DFT results

| crystal | space group | case | functional | remark | E_f [eV] |
|---|---|---|---|---|---|
| SSeTe2Zn4 | No. 82 | neutral antisite sulfur on the selenium sublattice, 32-atom host supercell, chemical potentials taken from the elemental phases | optPBE-vdW | doubtful: it includes the strain energy of another functional's geometry | -0.44 |
| Ba-Mn-Sn compound BaMn2Sn2 | No. 139 | neutral tin vacancy, 25-atom host supercell, chemical potentials taken from the elemental phases | r²SCAN | doubtful: it includes the strain energy of another functional's geometry | 2.65 |
| TaW4MoN6 | P3m1 | neutral W vacancy (site 3 of 4), 48-atom cell, from the pure elements | r²SCAN | - | 0.97 |
| Y4Pd3Cu | Pmm2 | neutral Pd-on-Cu antisite, 32-atom cell, from the pure elements | HSE06 | doubtful: it includes the strain energy of another functional's geometry | -1.58 |
| RuAgO4 (ruthenium silver oxide) | No. 15 | neutral ruthenium vacancy, 24-atom host supercell, chemical potentials taken from the elemental phases | TM | doubtful: it includes the strain energy of another functional's geometry | 9.08 |
| Sr-Mg-Zn compound SrMg4Zn | No. 51 | neutral antisite strontium on the magnesium sublattice (next to 8 Mg, 2 Sr and 2 Zn), 24-atom host supercell, chemical potentials taken from the elemental phases | HSE06 | doubtful: it includes the strain energy of another functional's geometry | 0.76 |
| LiAg3I4 (lithium silver iodide) | No. 121 | neutral silver vacancy (site 2 of 2), 32-atom host supercell, chemical potentials taken from the elemental phases | SevenNet-l3i5 (machine-learned potential) | - | 0.32 |
| B2CoN2NiY2 | No. 115 | neutral nickel vacancy, 32-atom host supercell, chemical potentials taken from the elemental phases | r²SCAN | - | 2.81 |
| Cu4Te2S | P21/m | neutral Cu vacancy (site 2 of 3), 28-atom cell, from the pure elements | HSE06 | doubtful: it includes the strain energy of another functional's geometry | 0.83 |
| Pt2Ni3B2 (platinum nickel boride) | No. 12 | neutral nickel vacancy (4-fold site), 35-atom host supercell, chemical potentials taken from the elemental phases | HSE06 | doubtful: it includes the strain energy of another functional's geometry | 0.86 |
| ZrBi | P213 | neutral Zr vacancy, 32-atom cell, Zr-rich | HSE06 | doubtful: it includes the strain energy of another functional's geometry | 2.21 |
| Sc-Ir-In compound Sc4Ir2In | No. 166 | neutral indium vacancy, 49-atom host supercell, chemical potentials taken from the elemental phases | LDA | doubtful: it includes the strain energy of another functional's geometry | 1.77 |